tetragonal intermetallic NiRuIrPt (P4mm, tetragonal) by r2SCAN -> Ni-site V_zz -1.08 ×10²¹ V/m²
orthorhombic Sc4AuGeO (Cmcm, orthorhombic) by r2SCAN -> Au-site V_zz 25.8 ×10²¹ V/m², gold electric field gradient (EFG) asymmetry parameter 0.16, magnitude of e²qQ/h at the Au site 341 MHz, highest ν_NQR(Au) 171 MHz